Simulation summary

* m-HfO2(-111) (hydroxylated, terminal OH 2.3/nm², bridging OH 2.3/nm²), ordered monolayer of the aminosilane C10H17NSi (O-H* + R-SiMe2(NMe2) → O-SiMe2R* + HNMe2, R = phenyl), 2.29 × 10¹⁴ molecules/cm², 1 per cell: rev-vdW-DF2 mean number of bonds to the surface 1 per molecule, bond length from the molecule's Si to the surface's O 1.65 Å
* tetragonal ZrO2:Sn (P42/nmc, Sn at 6.25% of cations), on a (001) polar-phase template at -2% epitaxial strain, in its own energetically favored orientation, one Zr30Sn2O64 quasirandom configuration: r2SCAN+rVV10 (remark: this method missed its lab check) energy relative to the polar Pca21 film 19.9 meV per formula unit
* (001)-(2×1) surface of Ge, clean away from the reaction site, reaction Cl* + H* → HCl(g) (recombinative desorption) at facing atoms of two dimer rows (Ge-Cl and Sn-H), surface supercell of 2.56 nm²: r2SCAN+rVV10 zero-point correction to the activation barrier -0.09 eV, zero-point correction to the reaction energy (to the separated products) -0.03 eV
* β-Ga2O3 [No. 12], Mg substituting for Ga complexed with C substituting for O (Mg(Ga)–C(O)), charge 0, spin 1/2, on the O site with 3 Ga at a mean 1.91 Å and the Ga site with 6 O at a mean 2.00 Å, about C1 symmetry, nucleus: O with 3 Ga at 1.84 to 1.91 Å, 2.94 Å from the atom with the most spin: DD-PBE0 on HSE06 geometries isotropic ¹⁷O hyperfine coupling a -20.9 MHz, axial ¹⁷O hyperfine coupling b (A∥ = a + 2b) -4.26 MHz, quadrupole coupling eQVzz/h of ¹⁷O 6.50 MHz, net spin on the atom (in its Voronoi cell) 0.026 electrons
* amorphous Ga-Zn mixed oxide with a molar Ga-to-Zn ratio of 2:1, O atom (bonded to 2 Ga and 1 Zn; 2.67 Å from the defect) at an O vacancy holding two H (charge +2; as one H on metal and a hydroxyl; the missing O was bonded to 2 Ga and 1 Zn; nearest metals Ga at 1.8 Å, Ga at 1.9 Å, Zn at 3.2 Å, Ga at 3.4 Å and Ga at 3.5 Å): r2SCAN (remark: not checked against measurements; a learned potential made the glass; without the cell's charged background, about 0.2 eV higher per unit of positive charge; with the core hole its sign may differ) initial-state O 1s binding-energy shift (relative to its element's mean in the defect-free film) 0.23 eV, initial-state O 1s binding-energy shift (relative to the same atom without the defect) 0.40 eV
* wurtzite ZnO, Mo substituting for Zn (Mo(Zn)), net magnetization 1 μB (q = +3), 2 μB (q = +2): HSE06 (remark: such barriers missed their lab check, and real ones can be far lower) Marcus capture barrier (electron capture at charge +3) 0.04 eV, Marcus capture barrier (hole capture at charge +2) 0.00 eV
* reaction Si3H8* → SiH3SiH2SiH2* + H* on Si-terminated IrSi(011) (axes b < a < c) precovered with 2.5 CH2CHCH2 per nm², A = 1.57 nm²: RPBE//rev-vdW-DF2 (remark: not checked against measurements; it may split as it lands; the layer rearranges into a higher form than its reference, and a lower one may exist; an adsorbate has partly split; an adsorbed state may be short-lived) reaction energy (each species adsorbed separately) -0.51 eV
* alpha-quartz SiO2 [P3221], Hf on Si's site next to interstitial F, net spin 1 μB at charge 0 and 0 μB at charge -1, in a metastable form at charge 0: HSE06 (remark: such values missed their lab check) relaxation energy (charge 0, from the geometry of charge -1) 1.38 eV, Huang Rhys factor (charge 0, from the geometry of charge -1) 33, effective phonon energy (charge 0, along the 0/-1 configuration coordinate) 34 meV, relaxation energy (charge -1, from the geometry of charge 0) 2.18 eV, Huang Rhys factor (charge -1, from the geometry of charge 0) 63, effective phonon energy (charge -1, along the 0/-1 configuration coordinate) 30 meV
* Σ3 (111)[1-10] symmetric tilt grain boundary of CsCl-structured NiAl with substitutional Mo on Al sites, segregant areal density 3.52 nm^-2: r2SCAN + Landauer transport (remark: this method missed its lab check on pure metals' clean boundaries; may not be converged) specific resistance added to the clean boundary's 0.402 fΩ m², specific resistance 1.10 fΩ m², mean electron reflection probability 54.3 %, Landauer conductance per area 0.4934 ×10¹⁵ S/m²
* Al8SbAs7 [F-43m], Pd on Al's site, an ordered alloy, on the 16e site with 3 As + 1 Sb neighbours at a mean 2.49 Å: r2SCAN distance from the Pd atom to its nearest neighbour, As (charge +1) 2.44 Å, displacement of the Pd atom from the lattice site (charge +1) 0.20 Å, distance from the Pd atom to its nearest neighbour, As (charge 0) 2.45 Å, displacement of the Pd atom from the lattice site (charge 0) 0.19 Å, distance from the Pd atom to its nearest neighbour, As (charge -2) 2.45 Å, displacement of the Pd atom from the lattice site (charge -2) 0.29 Å
* gaseous CF3CN, name: trifluoroacetonitrile: G0W0@ωB97X-D3(BJ)//ωB97X-D3(BJ) (remark: not checked against measurements) binding energy of occupied level 7 (counted from the highest, with levels of like energy grouped) 21.7 eV, binding energy of occupied level 8 (counted from the highest, with levels of like energy grouped) 22.6 eV, binding energy of occupied level 9 (counted from the highest, with levels of like energy grouped) 25.9 eV, binding energy of occupied level 10 (counted from the highest, with levels of like energy grouped) 29.8 eV, binding energy of occupied level 11 (counted from the highest, with levels of like energy grouped) 39.7 eV
* Si(100)-(2×1), with one F on each dimer atom, etch step F2(g) → F (on a further Si) + F (on the site's neighbour Ge and the site's own Si), with the surface's Ge-Si (the named bond) parted (the first reaction of F2 near the Si-Ge back bond of (*Ge)2(*GeF)SiF; Ge in place of three of the site's Si neighbours), 1.18 nm² cell: r2SCAN+rVV10 change in the cell's outward dipole (with the products adsorbed, from the surface before the step) -0.05 e Å
* amorphous In-Ga mixed oxide with a molar In-to-Ga ratio of 2:1, O atom (bonded to 3 In and 1 Ga at 1.91 to 2.63 Å), pristine, quenched model 8: r2SCAN (remark: such values missed their lab check; a learned potential made the glass) quadrupole coupling C_Q of ¹⁷O 3.57 MHz, field-gradient asymmetry η 0.54
* β-ZrF4(100) + 1 ZrF4 unit, ligand transfer F* + AlCl(CH3)2 → Cl* + AlF(CH3)2, which hands Cl to the added Zr atom (originally bonded to 6 F; already with 2 Cl in place of as many F), cell area 1.54 nm²: transition-state theory on r2SCAN+rVV10 (remark: this method missed its lab check on barriers; a higher saddle may lie on the way; a lower path may exist; the barrier may be largely the molecule's release from another site; the products lie above the transition state) log10 of the rate constant of crossing the barrier in s⁻¹ (from the adsorbed state, 150 °C) -2.4, log10 of the rate constant of crossing the barrier in s⁻¹ (from the adsorbed state, 250 °C) 0.5, log10 of the rate constant of crossing the barrier in s⁻¹ (from the adsorbed state, 350 °C) 2.4
* hydroxylated anatase TiO2(001), with 4.7 terminal OH per nm², Cl atom (in Cl2HOTi; bonded to Ti; one of 2 alike) of the adsorbed product of the step O-TiCl3* + H2O → O-TiCl2(OH)* + HCl (earlier: TiCl4 binds at O-H and loses Cl as HCl), coverage 0.78 per nm²: PBEsol ΔSCF on r2SCAN+rVV10 geometries (remark: not checked against measurements; the real surface's full reconstruction is left out; the product may have lower forms) core-level Cl 2p3/2 binding-energy shift (relative to Cl bonded to Ti in gaseous TiCl4) -1.75 eV
* gas-phase formation of Re(SiHCl2)Cl4 and HCl from ReCl5 and SiH2Cl2 by silylation: PW6B95-D3(BJ)//ωB97X-D3(BJ) (remark: not checked against measurements; strong spin-orbit coupling is left out; an atom bridges the metal and another atom in the product) reaction enthalpy at 298 K 29.2 kJ/mol
* the reaction SiH2Cl2* → SiH2Cl* + Cl* on Ru/Si-terminated CsCl-type RuSi(110) precovered with 2.1 tmm per nm², 0.97 nm² cell, tmm: trimethylenemethane: harmonic transition-state theory on optB88-vdW//rev-vdW-DF2 (remark: the same calculation in rev-vdW-DF2 missed its lab check on clean surfaces' barriers; the surface itself rearranges; the layer rearranges into a higher form than its reference, and a lower one may exist; an adsorbed state may be short-lived; it may split as it lands; the barrier may be far too high, as the path may not begin at the reactant's lowest pose) log10 of the forward rate constant in s⁻¹ (200 °C) 7.1, log10 of the forward rate constant in s⁻¹ (300 °C) 8.0, log10 of the forward rate constant in s⁻¹ (400 °C) 8.7
* aqueous reaction CH3C(O)OOH + Si(OH)3(Si(OH)3) → CH3COOH + Si(OH)3(OSi(OH)3), un-ionized molecules at 1 M in pure water, without explicit solvation: LC-ωPBE-D3(BJ)/SMD//B3LYP-D4 (remark: checked against only a few measurements) Gibbs energy of reaction at 25 °C -581.8 kJ/mol
* Ta4N5 [I4/m], Ga migration by the interstitial mechanism: optB86b-vdW on r2SCAN geometries (remark: not checked against measurements; a lower path may be missing) migration barrier (along [001]) 3.99 eV, upper bound on the migration barrier (in all three dimensions) 4.82 eV, solution energy at the highest saddle (against bulk Ga) 6.95 eV
* pristine Rh(111), band of the antisymmetric deformation of CH3 bonded to In (4 modes per cell) at the reacting site after the step InMe3 → InMe2* + Me*, simulation cell of 1.0 nm²: rev-vdW-DF2 (remark: not checked against measurements; the product may have lower forms) infrared intensity (per cell, field normal to the surface) 0.2 km/mol
* titanium silicide TiSi [No. 62], Mn diffusing interstitially, b < c < a: optB86b-vdW on r2SCAN geometries (remark: not checked against measurements) migration barrier (along [010]) 1.24 eV, migration barrier (in all three dimensions) 1.93 eV, solution energy at the highest saddle (against bulk Mn) 3.90 eV
* parallel bilayer of Bi2SeTe2 in AbCaB AbCaB stacking, bottom-up stacking notation, uppercase anions: optB86b-vdW (remark: not checked against measurements) interlayer shear mode of rigid layers 8.9 cm-1, interlayer breathing mode of rigid layers 18.4 cm-1
* Ru(0001), with a quarter layer of O in hcp hollows (2×2), band of the skeletal bend at C bonded to three C and Pt (mixed with the skeletal bend at Pt bonded to seven C and two Ru; skeletal bend at CH bonded to two C and Pt; the lower in wavenumber of 2 such; one mode per cell) at the reacting site after the step Pt(MeCp)Me3 → Pt(MeCp)Me2* + Me*, 1.0 nm² cell: PBEsol (remark: not checked against measurements; the product may have lower forms) infrared intensity (per cell, field normal to the surface) 0.6 km/mol
* diamond-cubic Ge, Li in an interstitial position complexed with a substitutional Al atom (Li(i)–Al(Ge)), at the measured lattice, charge 0, C3v symmetry, local vibrational mode: the highest of 4, shared by the defect's Al and Li: HSE06 harmonic wavenumber (64-site cell, one k-point) 473 cm-1
* amorphous In-Zn oxide (In:Zn = 2:1), O atom (bonded to 4 In; 3.66 Å from the defect) at an O vacancy holding two H (charge +2; as one H on metal and a hydroxyl; the missing O was bonded to 1 In and 2 Zn; nearest metals Zn at 1.7 Å, In at 2.1 Å, Zn at 2.5 Å, In at 3.4 Å and In at 3.5 Å): r2SCAN (remark: not checked against measurements; a learned potential made the glass; without the cell's charged background, about 0.2 eV higher per unit of positive charge; with the core hole its sign may differ) initial-state O 1s binding-energy shift (relative to its element's mean in the defect-free film) 0.15 eV, initial-state O 1s binding-energy shift (relative to the same atom without the defect) 0.00 eV
* bixbyite Sc2O3, Rh substituting for Sc (Rh(Sc)), substitutional site 8a, coordination number 6 with O ligands, mean bond length at the site 2.12 Å: HSE06 (remark: less sure for a partly filled d or f shell; a charge may not be stable; the host's gap may be too narrow) transition level above valence band (-2/-4) 5.41 eV, transition level below conduction band (-2/-4) 0.30 eV
* a-InGaZnO4 (6.9 OH/nm²), band of the O-H stretch of weakly hydrogen-bonded OH bonded to Ga (one mode per cell) at the reacting site before the step O-H* + Si2Cl6 → O-Si(SiCl3)Cl2* + HCl (SiCl3 = trichlorosilyl), simulation cell of 1.2 nm²: rev-vdW-DF2 (remark: one small patch, and a learned potential made the glass) mean length of the stretching bonds 0.974 Å
* cubic GaAs, Li in an interstitial position complexed with Zn substituting for Ga (Li(i)–Zn(Ga)), charge 0, C2v symmetry, local vibrational mode: the 2nd highest of 3: HSE06 at r2SCAN's lattice harmonic wavenumber (64-site cell, one k-point) 379 cm-1
* gas-phase proton-transfer reaction Ti(CH3)Cl3 + HCOOH → Ti(HCOO)(CH3)Cl2 + HCl: ωB97M-V//ωB97X-D3(BJ) (remark: this method missed its lab check on transition metals' reaction enthalpies) reaction enthalpy at 298 K 13.9 kJ/mol, Gibbs energy of reaction at 100 °C and 1 bar 19.8 kJ/mol, Gibbs energy of reaction at 200 °C and 1 bar 21.5 kJ/mol, Gibbs energy of reaction at 300 °C and 1 bar 23.1 kJ/mol, Gibbs energy of reaction at 400 °C and 1 bar 24.6 kJ/mol
* amorphous multicomponent oxide with In, Ga and Zn cations in a mole ratio of 2:1:1, nearest metal to an H on metal at an O vacancy holding one H (charge +1): LAK on r2SCAN geometries (remark: such values missed their lab check, which had only other elements; a learned potential made the glass; some sites include a lasting rearrangement of the glass) size of the quadrupole coupling C_Q of ¹¹⁵In (mean over 9 sites where that is In) 244 MHz, size of the quadrupole coupling C_Q of ¹¹⁵In (lowest of 9 sites where that is In) 110 MHz, size of the quadrupole coupling C_Q of ¹¹⁵In (highest of 9 sites where that is In) 398 MHz, scatter (1σ) of the size of the quadrupole coupling C_Q of ¹¹⁵In (over 9 sites where that is In) 111 MHz, size of the quadrupole coupling C_Q of ¹¹⁵In (mean over the 6 sites where it's bonded to 4 O and 1 H) 277 MHz, size of the quadrupole coupling C_Q of ¹¹⁵In (mean over the 3 sites where it's bonded to 5 O and 1 H) 180 MHz
* aqueous conversion of [Fe(CH2N5)(OH)(H2O)4] (octahedral, quintet, ligand bound by 1 ring N) to [Fe(CH2N5)(OH)(H2O)2] (tetrahedral, quintet, ligand bound by 1 ring N), balanced by liquid water; ligand, in any protonation state: 5-aminotetrazolate: LC-ωPBE-D3(BJ)/SMD//B3LYP-D4 with no outer waters (remark: not checked against measurements) standard Gibbs energy change at 25 °C -9.4 kJ/mol
* clean iridium (111) surface, ordered monolayer of the phosphonic acid C7H9O3P (R-PO(OH)2 → RPO3H* + ½ H2, R = benzyl), 5.24 × 10¹⁴ molecules/cm², 2 per cell: rev-vdW-DF2 (remark: this kind of calculation missed its lab check; such tilts were far too large) mean tilt of the tails from the surface normal 24 degrees